DFT results

tetragonal SnCo4Sc5 in P4/mmm | DFT (LDA) | compression modulus 122 GPa